DFT results

We ran rev-vdW-DF2 on the band of the rock of CH3 bonded to N (mixed with the antisymmetric deformation of CH3 bonded to N; the 2nd highest in wavenumber of 4 such; one mode per cell) at the reacting site after the step O-SiMe3* + SiH(NMe2)3 → O-SiH(NMe2)2* + SiMe3(NMe2) (earlier: SiMe3(NMe2) binds at O-H and loses NMe2 as HNMe2) on Q³ α-cristobalite SiO₂(101) surface (4.9 SiOH nm⁻²) (A_cell = 1.6 nm²) (remark: such values missed their lab check in r2SCAN+rVV10; the product may have lower forms) and found that its harmonic frequency ω is 1244 cm⁻¹.
We ran ωB97X-D3(BJ) on the reaction of Al(C₂H₅)₂(OH) with H₂O to form Al(C₂H₅)(OH)₂ and C₂H₆ in the gas phase and found that its S(TS) − S(separated reactants) at 298 K and 1 bar on the singlet spin surface is -155.2 J/(mol K) and its ZPVE term in the enthalpy barrier for the singlet channel with respect to infinitely separated reactants is 0.4 kJ mol⁻¹.
When Sn-substituted InAlP₂ (P-4m2, 6.25% of In atoms replaced, dopant density 6.8×10²⁰ cm⁻³) (non-SOC calculation, ordered alloy host at its undoped r2SCAN lattice constants, periodic neutral impurity array) is calculated with HSE06 on r²SCAN geometries (remark: not checked against measurements; its carriers are neither clearly free nor bound), the doping-induced valence band edge shift (aligned at the host cores) is -0.025 eV, the spectral weight retained by the valence band edge is 99 %, the Sn character of the VBM is 0.7 %, the ΔE_CBM (doped minus undoped, host cores aligned) is -0.053 eV, the Bloch character retained by the conduction band edge is 99 % and the Sn-projected weight of the conduction-band edge is 5.4 %.
We ran HSE06 ΔSCF on r²SCAN geometries on Hf incorporated on the Al sublattice complexed with F incorporated on the O sublattice (HfAl–FO) in corundum (Al₂O₃) (charge 0, atom: Hf with 5 O at 2.05 to 2.13 Å, 1 F at 2.17 Å and 1 Al at 2.62 Å, part of the defect) (remark: such values missed their lab check, which had only other elements; the frozen core may make Hf's shifts 10 to 20% too large) and found that its Hf 4f core-level shift with respect to Hf_Al in the +1 charge state is -2.60 eV.
When an ordered monolayer of the phosphonic acid C8H19O3P (R-PO(OH)2 → RPO3H* + ½ H2, R = octyl) on clean Rh(111) (4.02 molecules per square nanometre, with 1 in the computational cell) is calculated with rev-vdW-DF2 (remark: this kind of calculation missed its lab check), the SAM thickness (uncoated surface's top atom to molecules' top atom, H atoms excluded) is 10.0 angstrom.
When Sb on Ge's site next to a vacancy of Ge in diamond-cubic Ge [Fd-3m] (in its lowest form at each charge) is calculated with r2SCAN meta-GGA (remark: the spin is unsure), the relaxation volume ΔV_rel of the -1 charge state, Fermi energy at the valence band edge is -8.5 Å3, the trace of the relaxation volume tensor for q = -1, EF at the CBM is -15.9 Å3, the dE_f/dε_∥ ((001) biaxial strain, tension positive, charge state -1, EF = E_VBM) is 49 meV/%, the lowest slope of formation energy vs. tensile strain among defect orientations, uniaxial stress along [110], charge -1, Fermi level at the valence band maximum is 2 meV/% and the max ∂E_form/∂ε for [110] uniaxial stress, tension positive, maximum taken over orientations, charge state q = -1, εF = VBM is 46 meV/%.
When adsorbed BH₂ on Ru(0001) with preadsorbed B at 23.6 atoms/nm² (lateral cell area: 1.02 nm²) is calculated with optB88-vdW//rev-vdW-DF2 (remark: the same calculation in rev-vdW-DF2 missed its lab check on clean surfaces; the layer has a lower arrangement that the search missed; the search may have missed a lower arrangement of the layer), the formation energy w.r.t. BH₃(g) + H₂(g) is -1.76 eV and the change in adsorption energy relative to the clean surface (positive = weaker binding) is 0.33 eV.
When a Ti interstitial (Tiᵢ) in GaAs (charge +2, spin 1, about C3v symmetry, nucleus: As with 4 Ga at 2.49 to 2.56 Å and 1 Ti at 2.80 Å, 2.8 Å from the atom with the most spin, mean of 3 alike) is calculated with PBEsol on HSE06 geometries, the eQV_zz/h at the ⁷⁵As nucleus is 32.0 MHz and the local spin population from Voronoi analysis is 0.027 electrons.